Compound  Symmetry  Case  Functional  Remark  Mean hole mass in HSE06 [mₑ]
Ag2 Mg1 S4 Sn1  #82  -  HSE06 with spin-orbit coupling where it matters, averaged at 300 K, over all directions  -  1.09
ordered BeSe0.5S0.5  #160  -  HSE06 with spin-orbit coupling where it matters, averaged at 300 K, over all directions  -  0.48
As2 Mg4 Te1  #119  -  HSE06 with spin-orbit coupling where it matters, averaged at 300 K, over all directions  -  0.84
Cd2 Se3 Te1 Zn2  #5  -  HSE06 with spin-orbit coupling where it matters, averaged at 300 K, over all directions  -  0.59
SrMgSbBr  R-3m  -  HSE06 with spin-orbit coupling where it matters, averaged at 300 K, over all directions  -  0.50
Be2 Mg1 Te3  #36  carriers: holes  HSE06 with spin-orbit coupling where it matters, averaged at 300 K, over all directions  -  0.55
α′-Ga2S3  #9  carriers: holes  HSE06 with spin-orbit coupling where it matters, averaged at 300 K, over all directions  -  1.35
In1 Mg4 P1 Te4  #4  carriers: holes  HSE06 with spin-orbit coupling where it matters, averaged at 300 K, over all directions  -  0.86
ordered Ga0.5Al0.5N  #33  -  HSE06 with spin-orbit coupling where it matters, averaged at 300 K, over all directions  -  1.18
Ag1 Al1 Be1 Mg1 Te4  #156  -  HSE06 with spin-orbit coupling where it matters, averaged at 300 K, over all directions  -  0.55
Ag2 Cd1 Cu2 Mg1 Si2 Te8  #1  carriers: holes  HSE06 with spin-orbit coupling where it matters, averaged at 300 K, over all directions  -  0.48
Be2 Mg1 Te4 Zn1  #7  carriers: holes  HSE06 with spin-orbit coupling where it matters, averaged at 300 K, over all directions  -  0.53
cubic AlP  -  -  HSE06 with spin-orbit coupling where it matters, averaged at 300 K  -  0.69
ordered Mg0.5Zn0.5Te  #115  -  HSE06 with spin-orbit coupling where it matters, averaged at 300 K, over all directions  -  0.67
Al1 Ge1 Se1  #166  carriers: holes  HSE06 with spin-orbit coupling where it matters, averaged at 300 K  -  0.27
C1 Mg2  #225  -  HSE06 with spin-orbit coupling where it matters, averaged at 300 K, over all directions  -  0.83
Be3 Mg1 Te4  #121  -  HSE06 with spin-orbit coupling where it matters, averaged at 300 K, over all directions  -  0.53
Ca1 Fe1 Mo1 O24 P6 Sb2  #146  carriers: both  HSE06 with spin-orbit coupling where it matters, averaged at 300 K, over all directions  without spin-orbit coupling  32.16
As1 Ca1 Mg2 P1  #14  -  HSE06 with spin-orbit coupling where it matters, averaged at 300 K, over all directions  -  0.47
Cd2BeSe3  Cmc21  carriers: holes  HSE06 with spin-orbit coupling where it matters, averaged at 300 K, over all directions  -  0.73